With PBEsol, we obtain for Mg$_3$ZrHf$_2$O$_9$ (space group P4/mmm, no. 123) an electron effective mass of 0.23 m₀.

Calculations on In$_3$AlP$_4$ (space group P3m1, no. 156) with GFN1-xTB (tight binding) yield an elastic constant C$_{44}$ of 21.12 GPa.